Computed values

Within RPBE + Boltzmann transport with electron-phonon scattering, breithauptite (NiSb) [P63/mmc] (remark: the same calculation in r2SCAN missed its lab check on Hall coefficients for a constant mean free path) is found to have an ordinary Hall effect (OHE) coefficient in a weak a-axis magnetic field at 295 K (negative for electrons) of -0.187 ×10⁻¹⁰ m³/C, an ordinary Hall coefficient R0 in the low-field limit (T = 295 K, H ∥ c, negative for electrons) of -1.72 ×10⁻¹⁰ m³/C, an ordinary ⟨RH⟩ (295 K, B → 0, orientation average) of -0.699 ×10⁻¹⁰ m³/C and a μ_Hall (295 K, e-ph scattering only, from direction-averaged quantities) of 6.5 cm²/(V s).
the system of one Se atom and an unsupported graphene layer with one vacant C site was studied in transition-state theory on RPBE-D3(0) on r²SCAN+rVV10 geometries (remark: not checked against measurements; only between two bound sites, not for getting free; rough, by a factor of ten or more; no tunnelling), where its log10 k (k in s⁻¹) for crossing the sheet's penetration barrier at 25 °C, starting from the landing site equals -59.4 and its log10 k (k in s⁻¹) for crossing the sheet's penetration barrier at 400 °C, starting from the landing site equals -19.3.
An In atom (bonded to 5 O; 3.17 Å from the defect) at an O vacancy (charge 0; the missing O was bonded to 2 In, 1 Ga and 1 Zn; nearest metals In at 2.0 Å, In at 2.1 Å, Ga at 2.4 Å, Zn at 2.4 Å and In at 3.2 Å) in InGaZnO4 (amorphous) was studied in DFT-r2SCAN (remark: such values missed their lab check, which had only other elements; a learned potential made the glass), where its ¹¹⁵In quadrupolar coupling constant C_Q equals -216 MHz and its asymmetry parameter of the nuclear quadrupole interaction equals 0.86.
a Pbcn ZrO2 (100) slab in vacuum (6 cation layers) (indexing cell 5.0 Å × 5.6 Å × 5.2 Å, H2O uptake of 1 per 29 Å² per side) was studied in one-shot HSE06 on r²SCAN+rVV10 orbitals and geometries (remark: not checked against measurements; the Pbcn crystal isn't quite a minimum; sensitive to the arrangement of H), where its IP − IP_bare (each from the bulk valence band edge and averaged over both faces) equals -0.93 eV.
Within RPBE//r²SCAN+rVV10, the reaction AsH3(g) + H* → AsH2* + H2(g) (exchange with a surface group; the two bonds swap partners) at a surface Si atom on H-covered Si(110) (1.25 nm² cell) (remark: not checked against measurements) is found to have an E_ads of the unreacted molecule (negative = bound) of 0.08 eV, a reaction energy from separated reactants to separated products of -0.03 eV, a product-complex energy relative to the separated reactants (products adsorbed, not yet desorbed) of -0.01 eV and a ΔE_des of the gaseous product of -0.02 eV.
CO2 adsorbed on NH2/NH3-terminated AlN(0001), 3 NH2 and 1 NH3 per 4 top Al atoms (molecular adsorption, coverage 1.00 nm⁻²) was studied in RPBE-D3//r²SCAN+rVV10 (remark: not checked against measurements; the slab has an unscreened polarization field; at best metastable, as a reacted form is lower in r2SCAN+rVV10), where its adsorption energy, negative when adsorption is favourable equals -0.22 eV.
perovskite SrTiO3 with 1 Al for Ti and 1 Ta for Ti in 4 formula units (lowest arrangement found, stress-free, space group P4/m, pseudocubic axes a ≤ b ≤ c) was studied in PBEsol on r²SCAN+rVV10 geometries (remark: this method missed its lab check), where its optical dielectric constant ε_opt (E ∥ a) equals 5.28, its ε∞ (E ∥ b) equals 5.28 and its optical-frequency dielectric constant for E ∥ c equals 5.43.
Within r²SCAN-D4/SMD//B3LYP-D4, Si–Si scission by HF2⁻(aq) at SiH(OH)-Si in a Si(100) cluster model (edge site, H-terminated Si10 cage) (associative pathway, 3 additional explicit waters, etchant concentration 1 mol/L) (remark: this method missed its lab check; the vibrations don't confirm a saddle) is found to have a free energy of the second transition state (Si–Si bond breaking) with respect to the isolated reactants at 25 °C of 51.1 kJ mol⁻¹.
The reaction Si-O + H2 → Si-H + H-O of one molecule with one Si-O bond in low-k organosilicate glass (SiCOH) with a 2:3 CH3:Si ratio (Si27C18O45H54 supercell) (for one 1.63 Å Si–O bond selected for low transition-state energy, attacked Si coordinated by 3 O and 1 C, leaving O by 2 Si, Si–O–Si angle 134°) was studied in transition-state theory on r²SCAN+rVV10 (remark: not checked against measurements; the glass is a bond-switching model; no tunnelling or back reaction), where its log10 of the frequency factor in s⁻¹ at 900 °C, zero-point term included equals 10.5.
a single B adatom on the Mo(110) surface was studied in DFT-PBEsol (remark: not checked against measurements), where its adatom binding energy relative to the free atom (negative = bound) equals -6.585 eV.
a free-standing β-Ga2O3 (001) slab (C2/m phase) with 6 cation layers (hkl for a 12.2 × 3.0 × 5.8 Å cell, 2×1 in-plane cell, +2 HF per face per 37 Å²) was studied in one-shot HSE06 on r²SCAN+rVV10 orbitals and geometries (remark: not checked against measurements; sensitive to the arrangement of H; the k-mesh can miss a band edge), where its mean electron affinity χ of the two faces, referenced to the bulk conduction band minimum equals 5.28 eV.
the gas-phase dissociative electron attachment e⁻ + GeCl3(acac) → GeCl3 + acac⁻ (acac: acetylacetonato) was studied in ωB97M-V//ωB97X-D3(BJ) (remark: not checked against measurements), where its reaction threshold energy from thermochemistry at 0 K equals 0.26 eV.
the gas-phase reaction Ta(NEtMe)5 → TaH(NEtMe)4 + MeN=CHMe was studied in transition-state theory on r²SCAN-D4//PBE0-D3(BJ) (remark: not checked against measurements), where its log10 of the high-pressure-limit unimolecular rate constant k∞ in s⁻¹ at 200 °C equals -4.4, its log10 of the high-pressure-limit unimolecular rate constant k∞ in s⁻¹ at 300 °C equals -1.3 and its log10 of the high-pressure-limit unimolecular rate constant k∞ in s⁻¹ at 400 °C equals 0.9.
Within LAK on r²SCAN geometries, SnO2 (P42/mnm) heavily doped with Cl to 1.7×10²¹ cm⁻³ (3.12% substitution of O) (periodic doping, neutral dopants in a C2v configuration, cell held at the pristine r2SCAN size and shape, no spin-orbit interaction) (remark: the same calculation in HSE06 missed its lab check; another form is close in energy, and other methods may prefer it) is found to have an optical effective mass for E ∥ c (pure host, rigid bands, equal electron count) of 0.397 mₑ and a conductivity effective mass perpendicular to c (pristine host, rigid-band model, same electron density) of 0.489 mₑ.
Within ωB97M-V without VV10//ωB97X-D3(BJ), gaseous InMe(SiMe3) (name: methyl(trimethylsilyl)indium) is found to have a permanent electric dipole moment of 0.92 D.
H atom transfer from adsorbed Ti(CH3)2 to the Si-terminated C54-TiSi2(111) surface, leaving Ti(CH2)(CH3)* was studied in r²SCAN+rVV10//rev-vdW-DF2 (remark: this method puts whole depositions too far uphill), where its ΔrE for separately adsorbed species equals -0.04 eV.
Within DFT-r2SCAN, w-AlN:Y with Y at 16.7% of cation sites, located in every other (0001) cation plane (Al40Y8N48 periodic cell, no epitaxial constraint, relaxed lattice, free of domain walls) (remark: not checked against measurements) is found to have a piezoelectric stress coefficient e33 of 1.54 C/m², a piezoelectric stress coefficient e31 of -0.57 C/m², a piezoelectric stress coefficient e15 of -0.40 C/m² and an e31,f piezoelectric coefficient of a substrate-clamped film of -1.15 C/m².
Within r²SCAN+rVV10, thiophene adsorbed on α-quartz SiO2(0001) with 9.7 geminal silanols per nm² (molecular adsorption, coverage 0.70 nm⁻²) is found to have a min. nonbonded d(S···O), S in adsorbate, O in surface of 3.39 angstrom.
Within DFT-HSE06, interstitial H in a stack of orthorhombic Hf0.5Zr0.5O2 between W(001) electrodes (1.5 Å from the electrode's outer plane at interface 2, 7.5×10¹³ per cm²) (remark: one site in one model; not checked against measurements) is found to have an E_f(EF,electrode) relative to molecular H2 of -0.86 eV.
Within r²SCAN+rVV10//rev-vdW-DF2, atomic bromine overlayer on the rhodium (111) surface (A = 1.01 nm²) (remark: the slab's lower magnetic state isn't used) is found to have an integral formation energy per adsorbate at 8.9 nm⁻², referred to gaseous Br2 of -1.85 eV, an integral formation energy per adsorbate at 10.9 nm⁻², referred to gaseous Br2 of -1.41 eV and an integral formation energy per adsorbate at 11.9 nm⁻², referred to gaseous Br2 of -1.27 eV.
Within LAK on r²SCAN geometries, an O atom (bonded to 3 In; 3.78 Å from the defect) at an O vacancy holding one H (charge -1; as H on metal; the missing O was bonded to 3 In; nearest metals In at 1.8 Å, In at 2.0 Å, In at 2.5 Å, Zn at 2.6 Å and In at 3.6 Å) in amorphous InGaZnO_x (In/Ga/Zn molar ratio 3/1/1) (remark: such values missed their lab check; a learned potential made the glass; metals trap two of the electrons, and in HSE06 such forms are almost never as stable as charge +1) is found to have a C_Q(¹⁷O) of 4.03 MHz.
Within DD-r²SCAN, a B–N defect pair (B_{Ga}–N_{i}) in GaN (ground-state configuration in each charge state) (remark: not checked against measurements) is found to have a (0/+) donor level above the valence band of 1.70 eV, a d(ET − EV)/dp, +1/0 level of -8 meV/GPa and a pressure coefficient of the (+1/0) transition level relative to the conduction band, as depth below the CBM of 46 meV/GPa.
Within LAK on r²SCAN geometries, Ge-site-doped SiGe (F-43m) with 3.7×10²⁰ Ga atoms per cm³ (1.56% of that sublattice) (ordered alloy, periodically repeated neutral dopants, lattice constants fixed at the undoped r2SCAN values, no SOC) (remark: not checked against measurements) is found to have a Fermi level position below the valence band maximum of the undoped host at the same hole concentration with a jellium background of 0.187 eV.
Within r²SCAN+rVV10, Zr on free-standing 1L h-BN with a V_B whose 3 under-coordinated rim atoms are replaced by O (at the preferred binding site) is found to have a magnitude of z relative to the sheet midplane of 1.24 angstrom, a net Bader charge of Zr of 1.45 e, a local magnetic moment on the Zr atom from Hirshfeld partitioning of 0.31 μ_B, a M_tot of 0 μ_B, a minimum Zr–O distance of 1.92 angstrom and a minimum Zr–B distance of 2.27 angstrom.
the Σ17 (223)[1-10] symmetric tilt grain boundary in rock-salt TaC was studied in PBEsol + Landauer transport (remark: the same calculation in r2SCAN missed its lab check on pure metals' clean boundaries), where its resistance-area product equals 1.20 fΩ m², its mean reflection coefficient for electrons equals 57.6 % and its ballistic Landauer conductance per unit area equals 0.4779 ×10¹⁵ S/m².
Within r²SCAN+rVV10, the etch step PF3(g) → F (on 2 Mg) + PF2 (on 2 Mg and 1 O) (PF3 breaking its P-F bond) on uncovered MgO (100) crystal face (in-plane cell area of 1.41 nm²) (remark: the product is barely a minimum) is found to have a ΔZPE_rxn (separated reactants → product) of 0.02 eV.
Within HSE06 (relaxed in HSE06), an O vacancy in amorphous In2O3 (180-atom sample no. 5) (remark: a learned potential made the glass; not checked against measurements) is found to have a macroscopic migration barrier, highest saddle on the easiest long-range path minus deepest-site energy, q = +2 of 1.13 eV.
Within DFT-r2SCAN, interstitial Ru in InAl7N8 [Cm] (an ordered alloy) (remark: the spin is unsure; a lower state may be missing) is found to have a no. of unpaired e⁻ (charge +3) of 1, a no. of unpaired e⁻ (charge +2) of 0.0, a no. of unpaired e⁻ (charge +1) of 1, a no. of unpaired e⁻ (charge 0) of 0.0, a no. of unpaired e⁻ (charge -1) of 1 and a no. of unpaired e⁻ (charge -2) of 0.0.
Mo on Al's site in ScAl7N8 [Cm] (an ordered alloy, on the 2a site with 4 N neighbours at a mean 1.91 Å) was studied in DD-RSH-CAM, where its emission linewidth at 300 K for electron capture by the +2 charge state equals 0.66 eV.
the pre-reaction complex for the gas-phase reaction MoOF4 + SiH(OSiH3)3 → MoO(Si(OSiH3)3)F3 + HF (singlet; second reactant: a molecular model of a hydride; surface modeled: silica) was studied in ωB97M-V//ωB97X-D3(BJ) (remark: not checked against measurements), where its enthalpy relative to the separated reactants at 298 K equals -59.1 kJ mol⁻¹.
Within optB88-vdW//rev-vdW-DF2, Ir(EtCp)(cod) adsorbed on Ir(111) precovered with 5.6 NH per nm² (1.61 nm² cell, cod: 1,5-cyclooctadiene) (remark: the same calculation in rev-vdW-DF2 missed its lab check on clean surfaces; the layer has a lower arrangement that the search missed; the search may have missed a lower arrangement of the layer) is found to have a surface binding energy of the adsorbate, Eb (negative if bound) of -1.37 eV.
Within binary-encounter-Bethe (BEB) theory on Hartree-Fock orbitals with an ωB97M-V threshold, gaseous MoCl4(NH2) (name: amidotetrachloromolybdenum) (remark: not checked against measurements; its ionization threshold is unsure; Hartree-Fock's electronic state may differ from DFT's) is found to have a total electron ionization cross section at 70 eV of 18.5 Å², a total electron ionization cross section at 100 eV of 17.9 Å², a total electron ionization cross section at 200 eV of 14.2 Å², a total electron ionization cross section at 500 eV of 8.28 Å² and a total electron ionization cross section at 1000 eV of 5.00 Å².